Computed values

r2SCAN+rVV10//rev-vdW-DF2 predicts that the reaction Al(acac)Cl2* → Al(acac)Cl* + Cl* on Al/Ni-terminated NiAl(110) (acac: acetylacetonate) (remark: the same calculation in rev-vdW-DF2 missed its lab check) has an activation barrier from the adsorbed reactant of 0.03 eV and an energy of the transition state relative to the gas-phase reactant of -1.11 eV.
r2SCAN+rVV10//rev-vdW-DF2 gives the reaction CH3N(C)CH2CNC* → CH3N(C)CH2C* + CN* on Ni(111) (remark: the same calculation in rev-vdW-DF2 missed its lab check) an activation barrier from the adsorbed reactant of 0.45 eV.
optB88-vdW//rev-vdW-DF2 predicts that the reaction CH2C* → CH2* + C* on Al/Ir-terminated IrAl(110) (remark: the same calculation in rev-vdW-DF2 missed its lab check) has an activation barrier from the adsorbed reactant of 2.10 eV.
rev-vdW-DF2 predicts that the reaction Al(C2H5)2(Cp)* → Al(C2H5)2* + (Cp)* on Al-terminated RuAl(100) (remark: this method missed its lab check) has an activation barrier from the adsorbed reactant of 0.43 eV and an energy of the transition state relative to the gas-phase reactant of -1.39 eV.
optB88-vdW//rev-vdW-DF2 predicts that AlH2(N(CH3)3)* decomposition to AlH2* and N(CH3)3* on the aluminum-terminated (110) surface of Al3Ti (remark: the same calculation in rev-vdW-DF2 missed its lab check) has an activation barrier from the adsorbed reactant of 0.55 eV.
optB88-vdW//rev-vdW-DF2 predicts that Al(CH3)2F* dissociation to Al(CH3)2* + F* on the RhAl(110) surface exposing both Al and Rh (remark: the same calculation in rev-vdW-DF2 missed its lab check; the top lies below the separated reactants or products) has an activation barrier from the adsorbed reactant of 0.77 eV and an energy of the transition state relative to the gas-phase reactant of -0.91 eV.
RPBE//rev-vdW-DF2 predicts that the reaction Si2H6* → 2 SiH3* on Si-terminated hexagonal MoSi2(10-11) (remark: the saddle is mainly another motion than the bond's breaking; the reactant is unbound in this method, so this means little) has an activation barrier from the adsorbed reactant of 1.11 eV.
RPBE//rev-vdW-DF2 predicts that the reaction CH3N(CH)CH2* → CH3N(CH)CH* + H* on Ir(111) has an activation barrier from the adsorbed reactant of 0.34 eV.
rev-vdW-DF2 predicts that the elementary step SiCl2CH3* + * → SiClCH3* + Cl* on Mo3Si(110) with Si termination (remark: this method missed its lab check) has an activation barrier from the adsorbed reactant of 0.24 eV.
RPBE//rev-vdW-DF2 predicts that the reaction Mo(N(CH3)2)(NH3)* → Mo(N(CH3)2)(NH2)* + H* on Mo/N-terminated β-Mo2N(001) has an activation barrier from the adsorbed reactant of 0.83 eV.
RPBE//rev-vdW-DF2 gives the reaction Al(C2H5)3I* → Al(C2H5)2I* + C2H5* on Al-terminated γ-TiAl(110) an activation barrier from the adsorbed reactant of 0.48 eV.
r2SCAN+rVV10//rev-vdW-DF2 predicts that the reaction SiH2SiH2* → 2 SiH2* on Si-terminated Mo5Si3(110) (remark: the same calculation in rev-vdW-DF2 missed its lab check; the saddle has no imaginary mode on a rigid slab) has an activation barrier from the adsorbed reactant of 0.22 eV.